Calculated properties

HSE06 on r²SCAN geometries gives an H atom (neighbours Ga at 1.61 Å (which has 3 O), In at 1.99 Å (5 O); nearest O at 2.52 and 2.74 Å) at an O vacancy holding one H (charge +1; as H on metal; the missing O was bonded to 2 In and 1 Ga; nearest metals Ga at 1.8 Å, In at 2.0 Å, In at 2.4 Å, Zn at 3.2 Å and Zn at 3.3 Å) in a-InGaZnO4 (cooling rate 3 K/ps) (remark: such values missed their lab check, which had only other elements; a learned potential made the glass) a ²H NMR quadrupolar coupling parameter C_Q of 0.075 MHz and an asymmetry parameter η of the electric field gradient tensor of 0.37.